Simulation summary

Task: estimate the r2SCAN+rVV10//rev-vdW-DF2 result for the Al(CH3CH(CH2)CH3)3Cl* → Al(CH3CH(CH2)CH3)3* + Cl* step on η2-CuAl(001), Al/Cu-terminated, Miller indices for b < c < a (remark: the same calculation in rev-vdW-DF2 missed its lab check).
Answer: activation barrier from the adsorbed reactant 0.73 eV

Task: estimate the r2SCAN meta-GGA result for an O atom (bonded to 1 In and 2 Ga; 3.66 Å from the defect) at interstitial H (charge -1; as H on metal; nearest metals Ga at 1.6 Å, Ga at 1.8 Å, Zn at 2.8 Å, Ga at 3.1 Å and In at 3.2 Å) in amorphous In-Ga-Zn-O (In:Ga:Zn = 1:4:1) (remark: such values missed their lab check; a learned potential made the glass; usually not the lowest form at this charge).
Answer: quadrupole coupling C_Q of ¹⁷O 5.48 MHz and field-gradient asymmetry η 0.64

Q: What does LAK on r2SCAN geometries give for an O atom (bonded to 1 In and 2 Ga; 2.84 Å from the defect) at interstitial H (charge -1; as a hydroxyl; nearest metals Ga at 2.4 Å, Ga at 2.5 Å, Ga at 2.5 Å, In at 2.9 Å and Ga at 3.2 Å) in a-In-Ga-O (cation ratio In:Ga = 1:2) (remark: such values missed their lab check; a learned potential made the glass; metals trap two of the electrons, and in HSE06 such forms are almost never as stable as charge +1)?
A: The quadrupole coupling C_Q of ¹⁷O is 5.27 MHz.

Q: What does ωB97M-V/C-PCM//B3LYP-D4 give for the hydrolysis of the Si-Si bond in SiH2(SiH3)-SiH3 (a cluster model of silicon) in aqueous solution (1 extra explicit H2O, pure water with no added etchant, direct, adduct-free) (remark: this method missed its lab check)?
A: The Gibbs energy of the reactant complex relative to the separated reactants (25 °C) is 26.2 kJ/mol, the Gibbs energy of the transition state relative to the separated reactants (Si-O forms, Si-Si breaks and H transfer, 25 °C) is 161.5 kJ/mol and the Gibbs energy of the product complex relative to the separated reactants (25 °C) is -45.5 kJ/mol.

Q: What does rev-vdW-DF2//r2SCAN+rVV10 give for the reaction Zr(HCOO)* + 3 F* → Zr vacancy + ZrF3(HCOO)(g) at a top Zr atom (originally bonded to 6 F; already out on the surface, 6.4 Å from its lattice site) on fluorinated (-111) facet of m-ZrO2 carrying 18.0 F per square nanometre (surface: rebuilt, cell area: 1.33 nm²) (remark: not checked against measurements; includes a rearrangement of the surface; the surface has many rebuilt forms, and lower ones may exist; the surface is metastable, as it has a lower form)?
A: The desorption energy of the etch product is 2.38 eV.

Q: What does HSE06 ΔSCF on r2SCAN+rVV10 geometries give for an O atom (bonded to H and O, and to Ga of the surface) of intact adsorbed H2O2 on bare, unpassivated (110) In0.5Ga0.5As (0.69 nm⁻² coverage) (remark: its lab check passed, but had no case like this; the alloy is an ordered stand-in; at best metastable, as a reacted form is lower; less sure, as electrons probably drifted into a level that the hole pulls down)?
A: The core-level O 1s binding energy (from the vacuum level of the adsorbate-free surface, calibrated to one measured line) is 538.87 eV.

Q: What does r2SCAN meta-GGA give for a Zn atom (bonded to 4 O; 3.17 Å from the defect) at an O vacancy with one H 2.9 Å away (charge -1; as H on metal; the missing O was bonded to 4 Zn; the metals nearest to the vacant site are Zn at 1.5 Å, Zn at 1.6 Å, Zn at 1.8 Å, Zn at 2.3 Å and Zn at 3.2 Å) in a-In-Zn-O (cation ratio In:Zn = 1:2) (remark: not checked against measurements; a learned potential made the glass; it may ionize in a larger cell; metals trap two of the electrons, and in HSE06 such forms are almost never as stable as charge +1; without the cell's charged background, about 0.2 eV higher per unit of positive charge; with the core hole its sign may differ)?
A: The initial-state Zn 1s binding-energy shift (relative to its element's mean in the defect-free film) is -0.18 eV and the initial-state Zn 1s binding-energy shift (relative to the same atom without the defect) is -0.34 eV.

Task: estimate the r2SCAN meta-GGA result for carbon-site indium in 3C-carborundum (q = +1, 2 unpaired spins) (remark: rough, as its electronic state depends on the k-points).
Answer: displacement of In from the lattice site 0.06 Å